First-principles data

1. short-circuited Rh(110)/wurtzite Al0.67Sc0.33N(0001)/Rh(110) capacitor, 8-cation-layer monodomain film, zigzag-chain ordering of the minority cation, abrupt interfaces, face-centered cubic rhodium strained to match: r2SCAN+rVV10 (remark: not checked against measurements) lower principal misfit strain in the electrode fitted to the film (+ tensile, − compressive) -3.1 %, algebraically larger principal strain of the electrode made commensurate with the film (compression negative) 5.0 %